Simulation summary

Formula  System  Theory  Remark  Reaction energy (each species adsorbed separately) [eV]
CH3C(O)CHC(CH2)O* + O* → CH2C(O)CHC(CH2)O* + OH* step on the (10-11) surface of Ru  -  optB88-vdW//rev-vdW-DF2  not checked against measurements  0.13
the reaction HCOOH* → HCO* + OH* on Mo(110) precovered with 5.3 Br per nm²  1.12 nm² cell  rev-vdW-DF2  not checked against measurements; the layer rearranges into a higher form than its reference, and a lower one may exist  -1.36